Calculated properties

formula; system; theory; remark; result
the reaction Al(hfac)(CH3)* → Al(hfac)* + CH3* on Al/Cu-terminated η2-CuAl(001) (axes b < c < a); hfac: hexafluoroacetylacetonate; r2SCAN+rVV10//rev-vdW-DF2; this method puts whole depositions too far uphill; surface reaction energy ΔE, each adsorbate in its own cell 0.86 eV
anatase TiO2(001) without adsorbates; "etch step *TiCl + HCl(g) → *TiCl-Cl + H (on 1 O) (HCl splitting its H-Cl bond; once the site has reacted with 1 HCl), 1.28 nm² surface cell"; r2SCAN+rVV10; "not checked against measurements; other bonds change too; the product isn't quite the equation's; the surface is metastable, as it has a lower form"; reaction energy referenced to the separated reactants -0.76 eV
the reaction Al(N(CH3)2)3* + ZrF4* → Al(N(CH3)2)3F* + ZrF3* on Al-terminated D023-ZrAl3(110); -; r2SCAN+rVV10//rev-vdW-DF2; this method puts whole depositions too far uphill; surface reaction energy ΔE, each adsorbate in its own cell 0.97 eV
H2O* → OH* + H* on Rh(211) precovered with 5.6 Cl/nm²; surface cell area 1.07 nm²; optB88-vdW//rev-vdW-DF2; not checked against measurements; surface reaction energy ΔE, each adsorbate in its own cell 0.45 eV
reaction Si3H8* → SiH3SiH2* + SiH3* on Ni-terminated δ-Ni2Si(100) (axes b < a < c) precovered with 13.4 Si per nm²; surface cell area 1.05 nm²; r2SCAN+rVV10//rev-vdW-DF2; "not checked against measurements; the surface itself rearranges"; surface reaction energy ΔE, each adsorbate in its own cell -2.05 eV
elementary step AlH2(CH3)* → AlH2* + CH3* over Al/Cu-terminated CuAl2(101) (θ phase); -; optB88-vdW//rev-vdW-DF2; this method puts whole depositions too far uphill; surface reaction energy ΔE, each adsorbate in its own cell 0.27 eV
amorphous phase of GeSe; reaction Ge-Ge + HCl → Ge-Cl + H-Ge of one molecule with one Ge-Ge bond, reacting bond 2.6 Å long, chosen for a low transition-state energy, attacked atom Ge bonded to 3 Se and 1 Ge, leaving atom Ge bonded to 2 Se and 1 Ge, angles 92° and 93° to the bond; r2SCAN+rVV10; "this method missed its lab check on reaction energies; a learned potential made the glass; the attacked bond doesn't fully break"; ΔEr with respect to the isolated gas molecule and the empty glass host (exothermic if < 0) 0.29 eV
a-Si3N4 with 4.3 NH2/nm² and 4.3 NH/nm²; etch step (*N)2(*NH)SiF + HF(g) → (*N)(*NH)SiF2 + *NH (HF breaking the Si-N back bond (to *N), with a neighbouring group of the surface as the proton's relay), at the Si atom initially bonded to one F (1.61 Å) and three N (1.70, 1.78, 1.82 Å), 1.82 Å bond cleaved, 1.16 nm² surface cell; HSE06-D3(BJ)//r2SCAN+rVV10; "not checked against measurements; its edge-sharing tetrahedra may be unusually reactive; one patch of a glass that a learned potential made; one site of one small amorphous model; the surface is metastable, as it has a lower form"; ΔE_rxn from isolated reactants to product -2.06 eV
amorphous HfSiO4; reaction Si-O + HBr → Si-Br + H-O of one molecule with one Si-O bond, at one 1.63 Å bond picked as typical, with the attacked Si bonded to 4 O, and the leaving O to 1 Si and 1 Hf at an angle of 137° to the bond; r2SCAN on r2SCAN+rVV10 geometries; "the same calculation in r2SCAN+rVV10 missed its lab check on reaction energies; a learned potential made the glass; other bonds change too; the search is unsure in glasses with a metal; the molecule splits at another bond first"; ΔEr with respect to the isolated gas molecule and the empty glass host (exothermic if < 0) 1.24 eV
reaction Ir(EtCp)(chd)* → Ir(EtCp)* + chd* on Ir(100); chd: 1,3-cyclohexadiene; r2SCAN+rVV10//rev-vdW-DF2; "this method puts whole depositions too far uphill; an adsorbed state has a lower form, perhaps behind a barrier"; surface reaction energy ΔE, each adsorbate in its own cell -4.61 eV
hydroxylated wurtzite ZnO(10-10), with 3.0 terminal OH, 3.0 bridging OH and 3.0 H2O per nm²; reaction O-H* + MoO2Cl2 → O-MoO2Cl* + HCl (first ligand exchange), 1.34 nm² supercell; HSE06-D3(BJ)//r2SCAN+rVV10; "not checked against measurements; other bonds change too"; "E_rxn (non-interacting reactants to non-interacting products) -0.64 eV; ΔE (separated reactants → adsorbed products, before desorption) -0.85 eV; energy required to desorb the gaseous product 0.21 eV"
reaction H2O* → OH* + H* on Si-terminated MnP-type RhSi(011) (axes b < a < c) precovered with 12.6 Si per nm²; surface cell area 1.58 nm²; RPBE//rev-vdW-DF2; "not checked against measurements; the surface itself rearranges; the layer rearranges into a higher form than its reference, and a lower one may exist; the search may have missed a lower arrangement of the layer"; surface reaction energy ΔE, each adsorbate in its own cell -1.06 eV